Simulation summary

When InAlP2 (P-4m2) with Cd on 12.5% of the In sites (1.4×10²¹ cm⁻³) (ordered alloy, periodic array of neutral dopants, at the undoped r2SCAN lattice, no spin-orbit coupling) is calculated with HSE06 on r²SCAN geometries (remark: this method missed its lab check), the rigid-band c-axis hole optical mass of the dopant-free host at the same carrier concentration is 0.690 mₑ and the m*_opt ⊥ c (rigid-band model of the undoped host at the same hole density) is 0.656 mₑ. When tantalum-doped Ga2O3 in the α (R-3c) phase (Ta on 3.12% of Ga sites, 1.3×10²¹ Ta atoms per cm³) (periodic neutral dopants, r2SCAN lattice of the undoped material, dopant site symmetry 1, SOC not included) is calculated with r2SCAN (remark: the same calculation in HSE06 missed its lab check; another form is close in energy, and other methods may prefer it), the c-axis electron conductivity mass of the pristine host under equivalent rigid-band n-type doping is 0.454 mₑ and the in-plane (⊥ c) electron optical mass for the rigid-band host at equal carrier concentration is 0.431 mₑ. We ran TASK on r²SCAN geometries on 4H-SiC (P63mc) with Sb on 0.781% of the C sites (3.8×10²⁰ cm⁻³) (periodic array of neutral dopants, site beside 4 Si (hexagonal), at the undoped r2SCAN lattice, site symmetry 3m, no spin-orbit coupling) (remark: the same calculation in HSE06 missed its lab check; another form is close in energy, and other methods may prefer it) and found that its c-axis electron conductivity mass of the pristine host under equivalent rigid-band n-type doping is 0.404 mₑ and its in-plane (⊥ c) electron optical mass for the rigid-band host at equal carrier concentration is 0.384 mₑ.